Within HSE06, the neutral lanthanum vacancy (next to 4 Cu and 3 Ir) in La4Ir3Cu (No. 25) (32-atom supercell) is found to have a density of states N(E) averaged over approximately EF ± 0.4 eV of 0.420 states/eV per atom.
Nb2Cr3Si (No. 194) was studied in r2SCAN, where its density of states N(E) averaged over approximately EF ± 0.4 eV equals 0.516 states/eV per atom.
The neutral calcium vacancy in Ca2RhN2 (No. 139) (25-atom supercell) was studied in r2SCAN, where its density of states N(E) averaged over approximately EF ± 0.4 eV equals 0.634 states/eV per atom.
Within r2SCAN+rVV10, TaTiSi3C5 (No. 8) is found to have a density of states N(E) averaged over approximately EF ± 0.4 eV of 0.190 states/eV per atom.
Sr3Ag3Zn7Ga (P1) (close pair) was studied in PBEsol, where its density of states N(E) averaged over approximately EF ± 0.4 eV equals 0.434 states/eV per atom.
Within PBEsol, silver-site cadmium in La2RuAgC (No. 123) (1 out of 6) is found to have a density of states N(E) averaged over approximately EF ± 0.4 eV of 0.538 states/eV per atom.
Ba2Pd4AuSn3 (P-4m2) was studied in HISS, where its density of states N(E) averaged over approximately EF ± 0.4 eV equals 0.420 states/eV per atom.
MoIr6Rh (No. 187) was studied in r2SCAN+SOC, where its density of states N(E) averaged over approximately EF ± 0.4 eV equals 0.959 states/eV per atom.
The neutral antimony vacancy (5-fold site) in Sr2Rh4BiSb3 (No. 21) (30-atom supercell) was studied in r2SCAN, where its density of states N(E) averaged over approximately EF ± 0.4 eV equals 0.568 states/eV per atom.
Niobium-site tantalum in Sr3Nb2O7 (No. 139) (1 out of 4) was studied in optB88-vdW, where its density of states N(E) averaged over approximately EF ± 0.4 eV equals 0.234 states/eV per atom.
Aluminum-site cobalt in Ti3AlC (No. 12) (1 out of 7) was studied in HSE06, where its density of states N(E) averaged over approximately EF ± 0.4 eV equals 0.420 states/eV per atom, its spin polarization P close to the Fermi level equals 1.74 %, its total spin magnetic moment of the cell equals 1.304 μB and its largest atomic spin magnetic moment equals 2.078 μB.
The neutral ruthenium vacancy in VRu4Ge3 (No. 139) (32-atom supercell) was studied in r2SCAN, where its density of states N(E) averaged over approximately EF ± 0.4 eV equals 0.368 states/eV per atom, its spin polarization P close to the Fermi level equals 24.43 %, its total spin magnetic moment of the cell equals 1.409 μB and its largest atomic spin magnetic moment equals 0.779 μB.
Within r2SCAN+SOC, tin-site bismuth in ordered Sn0.1Ge0.9 (No. 119) (1 out of 5) is found to have a density of states N(E) averaged over approximately EF ± 0.4 eV of 0.147 states/eV per atom.
Within rVV10, a neutral sulfur self-interstitial in ordered PtS0.8Se1.2 (No. 164) (45-atom supercell) is found to have a density of states N(E) averaged over approximately EF ± 0.4 eV of 0.246 states/eV per atom.
Tellurium-site bromine (site 2 of 5) in TiPt4Se5Te5 (No. 156) (1 out of 15) was studied in rVV10, where its density of states N(E) averaged over approximately EF ± 0.4 eV equals 0.459 states/eV per atom, its spin polarization P close to the Fermi level equals 6.48 %, its total spin magnetic moment of the cell equals 0.426 μB and its largest atomic spin magnetic moment equals 0.150 μB.
Within HSE06, the neutral lanthanum vacancy in MgLa2Si2 (No. 127) (30-atom supercell) is found to have a density of states N(E) averaged over approximately EF ± 0.4 eV of 0.392 states/eV per atom.
Within TPSS, SrSi2 (No. 164) is found to have a density of states N(E) averaged over approximately EF ± 0.4 eV of 0.212 states/eV per atom.
Niobium-site antimony (site 1 of 2) in ordered NbW0.5Mo0.5S4 (No. 6) (1 out of 4) was studied in GFN1-xTB (tight binding) (remark: doubtful: it relaxed to a cell whose proportions differ from the given one's by over 8%), where its density of states N(E) averaged over approximately EF ± 0.4 eV equals 0.584 states/eV per atom.
Within rVV10, neutral tellurium on the palladium site in TiPdTe4 (No. 164) (24-atom supercell) is found to have a density of states N(E) averaged over approximately EF ± 0.4 eV of 0.659 states/eV per atom.
Within r2SCAN, aluminum-site tin (site 3 of 3) in Ca2Ag4Al5 (No. 69) (1 out of 15) is found to have a density of states N(E) averaged over approximately EF ± 0.4 eV of 0.300 states/eV per atom.
Within OFR2, sulfur-site bromine (site 2 of 3) in Ta2PdS6 (No. 12) (1 out of 18) is found to have a density of states N(E) averaged over approximately EF ± 0.4 eV of 0.165 states/eV per atom.
Oxygen-site silicon in corundum-type Ti2O3 (No. 167) (1 out of 24) was studied in HSE06, where its density of states N(E) averaged over approximately EF ± 0.4 eV equals 0.038 states/eV per atom.
Within vdW-DF3-opt1, zirconium-site rhodium in ordered Zr0.5Ti0.5Se2 (No. 10) (1 out of 4) is found to have a density of states N(E) averaged over approximately EF ± 0.4 eV of 0.279 states/eV per atom.
Indium-site mercury in CoPdAu2In (No. 156) (1 out of 6) was studied in HSE06, where its density of states N(E) averaged over approximately EF ± 0.4 eV equals 0.352 states/eV per atom, its total spin magnetic moment of the cell equals 0.055 μB and its largest atomic spin magnetic moment equals 2.156 μB.